According to band alignment (HSE06, as a correction to r2SCAN+rVV10), a (01-12) slab of NdCoH6 in R-3m (remark: 4f levels left out) has a HSE06 limiting barrier height for carriers from InP of 0.31 eV, a VBO for holes coming from InP (HSE06, most stable face) of 0.97 eV and an electron injection barrier from InP at the most stable face (HSE06) of 0.31 eV.
According to band alignment (HSE06, as a correction to r2SCAN+rVV10), a (010) slab of CsSmCdSe3 in Cmcm (remark: 4f levels left out) has a HSE06 limiting barrier height for carriers from InP of -1.86 eV, a VBO for holes coming from InP (HSE06, most stable face) of -1.86 eV and an electron injection barrier from InP at the most stable face (HSE06) of 3.47 eV.
According to band alignment (HSE06, as a correction to r2SCAN+rVV10), a (11-20) slab of La2CoGaO6 in R-3 has a HSE06 limiting barrier height for carriers from InP of 0.60 eV, a VBO for holes coming from InP (HSE06, most stable face) of 1.69 eV and an electron injection barrier from InP at the most stable face (HSE06) of 0.60 eV.
At the band alignment (HSE06, as a correction to r2SCAN+rVV10) level, a (010) slab of Li2NbOF5 in Cm shows a HSE06 limiting barrier height for carriers from InP of 1.28 eV, a VBO for holes coming from InP (HSE06, most stable face) of 3.40 eV and an electron injection barrier from InP at the most stable face (HSE06) of 1.28 eV.